{"formula": "SrCrO4", "sg": "I41/amd, No. 141", "xc": "r²SCAN+rVV10", "net magnetization [μB/atom]": 0.0}
{"formula": "MgPt8Ag", "sg": "Pm", "xc": "GGA-PBE", "net magnetization [μB/atom]": 0.0}
{"formula": "LaAl3C3", "sg": "Pm-3n, No. 223", "xc": "r²SCAN", "net magnetization [μB/atom]": 0.0}
{"formula": "Ga2S3", "sg": "Cmc21", "xc": "r²SCAN+rVV10", "net magnetization [μB/atom]": 0.0}
{"formula": "CaLa2PtGe2", "sg": "C2/m", "xc": "r²SCAN", "net magnetization [μB/atom]": 0.0}
{"formula": "ThPd3Al2", "sg": "P6/mmm, No. 191", "xc": "r²SCAN", "net magnetization [μB/atom]": 0.1}
{"formula": "Tl2O2(CO3)", "sg": "Cmcm, No. 63", "xc": "r²SCAN+rVV10", "net magnetization [μB/atom]": 0.0}
{"formula": "Ni3TiS5", "sg": "P-3m1", "xc": "GGA-PBE", "net magnetization [μB/atom]": 0.0}
{"formula": "CuAu-I GaAlAs2", "xc": "HSE06+D3", "net magnetization [μB/atom]": 0.0}
{"formula": "BaGa", "sg": "Cmcm, No. 63", "xc": "r²SCAN+rVV10", "remark": "the magnetic order is undecided", "net magnetization [μB/atom]": 0.2}
{"formula": "SmRu2", "sg": "Fd-3m", "xc": "r²SCAN", "remark": "4f moments left out; the magnetic order is undecided", "net magnetization [μB/atom]": 0.1}
{"formula": "ScAgPb", "sg": "P63mc, No. 186", "xc": "r²SCAN", "net magnetization [μB/atom]": 0.0}
{"formula": "TbGaI", "sg": "P-3m1, No. 164", "xc": "vdW-DF3-opt2", "remark": "4f moments left out", "net magnetization [μB/atom]": 0.0}
{"formula": "AcPt3Ge2", "sg": "P6/mmm, No. 191", "xc": "GGA-PBE", "net magnetization [μB/atom]": 0.0}
{"formula": "Cs2ICl", "sg": "Fm-3m, No. 225", "xc": "r²SCAN+rVV10", "net magnetization [μB/atom]": 0.0}
{"formula": "RhPtSb2", "sg": "P-3m1", "xc": "BEEF-vdW", "net magnetization [μB/atom]": 0.0}